Computed values

ωB97X-D3(BJ) gives the gas-phase ligand exchange Ir(Me-amd)(CO)2 + BH3 → IrH(CO)2 + BH2N(C(CH3)(NCH3))(CH3) (Me-amd: N,N'-dimethylacetamidinate) a reaction entropy at 298 K and 1 bar of 38.2 J/(mol K) and a zero-point contribution to the reaction enthalpy of 7.2 kJ/mol. ωB97X-D3(BJ) gives TaBr5 + SiHCl3 → Ta(SiCl3)Br4 + HBr (silylation, gas phase) a reaction entropy at 298 K and 1 bar of -18.7 J/(mol K) and a zero-point contribution to the reaction enthalpy of -6.7 kJ/mol. ωB97X-D3(BJ) gives the gas-phase reaction Ti(N(CH3)2)4 + cyclo[NHSiH2NHSiH2] → Ti(cyclo[NSiH2NHSiH2])(N(CH3)2)3 + HN(CH3)2 (second reactant: a molecular model of a silazane ring of two Si; surface modeled: silicon nitride) (remark: a structure keeps a stray imaginary mode) a reaction entropy at 298 K and 1 bar of 3.6 J/(mol K) and a zero-point contribution to the reaction enthalpy of 5.0 kJ/mol. ωB97X-D3(BJ) gives the gas-phase ligand exchange IrCp(CO)2 + AlCl3 → IrCl(CO)2 + AlCpCl2 a reaction entropy at 298 K and 1 bar of 35.5 J/(mol K) and a zero-point contribution to the reaction enthalpy of -1.1 kJ/mol. ωB97X-D3(BJ) gives the gas-phase ligand-exchange reaction MoCl5 + AlI3 → MoCl4I + AlClI2 a reaction entropy at 298 K and 1 bar of 11.2 J/(mol K) and a zero-point contribution to the reaction enthalpy of -0.5 kJ/mol. ωB97X-D3(BJ) predicts that the gas-phase insertion Pt(MeCp)(CH3)3 + SiCl2 → Pt(SiCl2CH3)(MeCp)(CH3)2 has a reaction entropy at 298 K and 1 bar of -192.6 J/(mol K) and a zero-point contribution to the reaction enthalpy of 7.9 kJ/mol. ωB97X-D3(BJ) predicts that the gas-phase oxidative addition IrCp + SiH2Cl2 → Ir(SiH2Cl)CpCl has a reaction entropy at 298 K and 1 bar of -188.5 J/(mol K) and a zero-point contribution to the reaction enthalpy of 7.6 kJ/mol. ωB97X-D3(BJ) predicts that the gas-phase oxygen transfer Rh(acac)(CO) + N2O → RhO(acac)(CO) + N2 (acac: acetylacetonate) has a reaction entropy at 298 K and 1 bar of 8.3 J/(mol K) and a zero-point contribution to the reaction enthalpy of -9.4 kJ/mol. ωB97X-D3(BJ) predicts that the gas-phase ligand-exchange reaction MoF6 + BCl3 → MoClF5 + BCl2F has a reaction entropy at 298 K and 1 bar of 23.1 J/(mol K) and a zero-point contribution to the reaction enthalpy of 1.0 kJ/mol. ωB97X-D3(BJ) gives the oxidative addition reaction Rh(CH2CHCH2)(CO)2 + SiH2Cl2 → RhH(CH2CHCH2)(SiHCl2)(CO)2 in the gas phase (remark: a species has a lower, rearranged form) a reaction entropy at 298 K and 1 bar of -173.3 J/(mol K) and a zero-point contribution to the reaction enthalpy of 5.6 kJ/mol. ωB97X-D3(BJ) predicts that the gas-phase reaction C6H5NH2 + Si(OH)(OSiH3)3 → H2O + Si(OSiH3)3(NHC6H5) (second reactant: a molecular model of a lone silanol; surface modeled: silica) has a reaction entropy at 298 K and 1 bar of -48.0 J/(mol K) and a zero-point contribution to the reaction enthalpy of -4.8 kJ/mol. ωB97X-D3(BJ) predicts that the gas-phase reaction Si(OCH3)3(CH2CH2CH3) + Si(CH3)(OSiH3)3 → Si(CH3)(OCH3)2(CH2CH2CH3) + Si(OCH3)(OSiH3)3 (second reactant: a molecular model of a methyl; surface modeled: a low-k organosilicate) has a reaction entropy at 298 K and 1 bar of 21.9 J/(mol K) and a zero-point contribution to the reaction enthalpy of -1.6 kJ/mol. ωB97X-D3(BJ) predicts that the gas-phase silylation NiCl2 + Si2H6 → Ni(SiH3)Cl + SiH3Cl has a reaction entropy at 298 K and 1 bar of 28.4 J/(mol K) and a zero-point contribution to the reaction enthalpy of 0.5 kJ/mol. ωB97X-D3(BJ) gives the gas-phase abstraction GeCl4 + SiH3 → GeCl3 + SiH3Cl a reaction entropy at 298 K and 1 bar of 21.2 J/(mol K) and a zero-point contribution to the reaction enthalpy of 8.1 kJ/mol. ωB97X-D3(BJ) predicts that HfF4 + HCl → HfClF3 + HF (gas-phase protonolysis) has a reaction entropy at 298 K and 1 bar of 9.4 J/(mol K) and a zero-point contribution to the reaction enthalpy of 4.6 kJ/mol. ωB97X-D3(BJ) predicts that the abstraction reaction CuI(g) + CH3(g) → Cu(g) + CH3I(g) has a reaction entropy at 298 K and 1 bar of -31.7 J/(mol K) and a zero-point contribution to the reaction enthalpy of 17.4 kJ/mol.